Simulation summary

Calculations on a (100) slab of scandium zirconium silicide ScZrSi (#129) (8.0 Å thick film) with HSE06 hybrid DFT yield a calculated energy gap of 0.00 eV.
With r²SCAN+D3(BJ)-ATM, we obtain for a free-standing 2D crystal of Mo3VSe7Te (#8) (2-layer slab) a calculated energy gap of 0.00 eV.
With HSE06 hybrid DFT, we obtain for a (100) slab of tin germanide SnGe3 (#5) (slab thickness 4.2 Å, H-passivated) a calculated energy gap of 2.34 eV.
Calculations on SrMn2Ge2 (Fmmm) with HSE03 yield a calculated energy gap of 0.00 eV.
With rev-vdW-DF2, we obtain for a sheet of WSTe (P63mc) (2 layers) (remark: doubtful: the gap is so narrow that the bands may be crossed or inverted) a calculated energy gap of 0.09 eV.
With optB88-vdW, we obtain for BaRh3Ge2 (P6/mmm) a calculated energy gap of 0.00 eV.
Calculations on a free-standing 2D crystal of Bi5SbS2Te7 (#8) (2-layer slab) with HSE06+D3(BJ) yield a calculated energy gap of 1.12 eV.
Calculations on the zirconium silicide ZrSi2 (#11) with r2SCAN meta-GGA yield a calculated energy gap of 0.00 eV. As measured, ZrSi2 (Cmcm) has a band gap of 0 eV (metallic, no gap).